First-principles data

Formula; Space group; Case; Theory; Ionization potential (IP) [eV]
rhombohedral CdZn₄S₄Te; #160; (11-20) surface, film thickness 6.0 Å; PBE+D3(BJ); 5.64
orthorhombic BiSbS₃; #62; nanosheet, 1 layer thick; RPBE+D3; 5.55